DFT results

SrMnO3 (P63/mmc)
functional: DFT-PBEsol
remark: not the ground state
formation enthalpy: -2.33 eV atom⁻¹

CoNi2Si6 (I4/mmm)
functional: DFT-r2SCAN
remark: doubtful: it includes the strain energy of another functional's geometry
formation enthalpy: -0.41 eV atom⁻¹

ordered HfSTe0.25Se0.75 (P1)
functional: DFT (LDA)
remark: doubtful: it includes the strain energy of another functional's geometry
formation enthalpy: -1.54 eV atom⁻¹

Al7Ni (P-6m2)
functional: PET-OMat-S (machine-learned potential)
formation enthalpy: -0.08 eV atom⁻¹

ordered Mg0.25Zn0.75O (Pm)
functional: DFT-PBEsol
formation enthalpy: -1.80 eV atom⁻¹

BaO6SnSrTi (I-4)
functional: DFT-PBE
remark: doubtful: it includes the strain energy of another functional's geometry
formation enthalpy: -2.62 eV atom⁻¹

ordered Al0.75In0.25P0.5As0.5 (Fmm2)
functional: PBE+D4
remark: doubtful: it includes the strain energy of another functional's geometry
formation enthalpy: -0.41 eV atom⁻¹

ordered Cs2Na0.5Li0.5SbCl6 (I4/mmm)
functional: MACE-MPA-0 (machine-learned potential)
formation enthalpy: -1.65 eV atom⁻¹

ordered In0.6Ga0.4P0.6As0.4 (R3m)
functional: DFT-PBEsol
formation enthalpy: -0.23 eV atom⁻¹

BaHgPb (C2/m)
functional: DFT-PBEsol
formation enthalpy: -0.57 eV atom⁻¹

Al5Ni2PtRu2 (P4/mmm)
functional: DFT-r2SCAN
formation enthalpy: -0.77 eV atom⁻¹

As3Hg4Rb (P4/mmm)
functional: DFT-PBE
formation enthalpy: -0.01 eV atom⁻¹